Simulation summary

wurtzite AlN in P63mc, Ge dopant on an Al site neighboring a N vacancy defect, charge -3, spin 1/2, about Cs symmetry, nucleus: Al with 4 N at 1.81 to 1.94 Å, 3.27 Å from the atom with the most spin, mean of 2 alike by PBEsol on HSE06 geometries (remark: the isotropic part lacks core polarization) -> isotropic component of the aluminum-27 hyperfine interaction -4.07 MHz, ²⁷Al anisotropic hyperfine constant b (A∥ = a + 2b) 0.24 MHz